## a-InGaZnO (In:Ga:Zn = 1:2:1), Zn atom (neighbours O at 1.92, 1.95 and 2.02 Å; H at 1.80 and 1.89 Å; nearest metal Ga at 3.11 Å; 1.79 Å from the defect) at an O vacancy holding two H (charge 0; as two H on metals; the missing O was bonded to 1 In, 1 Ga and 1 Zn; nearest metals Zn at 1.8 Å, Ga at 2.1 Å, In at 2.6 Å, Ga at 3.1 Å and Ga at 3.2 Å)
LAK on r2SCAN geometries results
remark: such values missed their lab check; a learned potential made the glass
quadrupole coupling C_Q of ⁶⁷Zn: 10.9 MHz
field-gradient asymmetry η: 0.43

## amorphous In-Ga-Zn oxide (In:Ga:Zn = 5:1:6), In atom (bonded to 6 O at 2.12 to 2.30 Å), defect-free, quenched sample 5
r2SCAN with semicore states results
remark: such values missed their lab check, which had only other elements; a learned potential made the glass
quadrupole coupling C_Q of ¹¹⁵In: 135 MHz

## α-Al2O3 (R-3c), C on O's site next to Zn on Al's site, charge 0, spin 1/2, about C1 symmetry, nucleus: O with 4 Al at 1.83 to 1.98 Å, 2.5 Å from the atom with the most spin
DD-PBE0 on HSE06 geometries results
remark: this charge is never the stable one
isotropic ¹⁷O hyperfine coupling a: -23.7 MHz
axial ¹⁷O hyperfine coupling b (A∥ = a + 2b): -9.02 MHz
quadrupole coupling eQVzz/h of ¹⁷O: 2.67 MHz
net spin on the atom (in its Voronoi cell): 0.052 electrons

## Cu (Fm-3m), ordered alloy with Cr on 1 of 16 Cu sites, Cu15Cr, no net charge, symmetry Im-3m, stretched along [110], other stresses zero
DFT-r2SCAN results
transverse strain (perpendicular to the load and to [001], at 8.8% tensile strain): 2.3 %
transverse strain (perpendicular to the load and to [001], at 10% tensile strain): 3.0 %

## V_In defect in the vicinity of the interface between Al2O3 and the As-terminated (001) surface of In0.5Ga0.5As, 5.4 Å toward the In0.5Ga0.5As interior from interface 2, at the lower, As-terminated (001) face of In0.5Ga0.5As against Al2O3, 4 As neighbour shell
TASK results
remark: one site in one model; one charge is only metastable; the same calculation in HSE06 missed its lab check
transition level above valence band of In0.5Ga0.5As (0/-1): -0.01 eV
transition level above valence band of In0.5Ga0.5As (-1/-2): 0.97 eV
transition level above valence band of In0.5Ga0.5As (-1/-3): 0.86 eV

## a-InGaZnO (In:Ga:Zn = 5:1:3), O atom (bonded to 1 In and 3 Zn; 3.05 Å from the defect) at an O vacancy holding one H (charge -1; as H on metal; the missing O was bonded to 2 In, 1 Ga and 1 Zn; nearest metals Ga at 1.8 Å, In at 2.1 Å, In at 2.2 Å, Zn at 2.2 Å and In at 3.5 Å)
HSE06 on r2SCAN geometries results
remark: such values missed their lab check; a learned potential made the glass; it may ionize in a larger cell; metals trap two of the electrons, and in HSE06 such forms are almost never as stable as charge +1; the sign means little, as η is near 1
quadrupole coupling C_Q of ¹⁷O: 2.23 MHz

## bond-breaking step Rh(CH2CHCH2)(CO)2* → Rh(CH2CHCH)(CO)2* + H* on hydrogen-precovered rhodium (211), 11.2 H nm⁻², surface cell area 1.07 nm²
r2SCAN+rVV10//rev-vdW-DF2 results
remark: the same calculation in rev-vdW-DF2 missed its lab check on clean surfaces' barriers; the layer rearranges into a higher form than its reference, and a lower one may exist; the slab's lower magnetic state isn't used
activation barrier from the adsorbed reactant: 0.63 eV
energy of the transition state relative to the gas-phase reactant: -3.33 eV

## reaction SiH3CH3* → CH3* + SiH3* on Ni-terminated δ-Ni2Si(100) (axes b < a < c) precovered with 2.9 CH2CHCH2 per nm², surface cell area 1.05 nm²
RPBE//rev-vdW-DF2 results
remark: the barrier may be too high, as the path starts above the reactants' lowest state; the layer rearranges into a higher form than its reference, and a lower one may exist; an earlier saddle may be higher; the clean surface's value is doubtful
energy of the transition state less that on the clean surface, both relative to the gas: 1.24 eV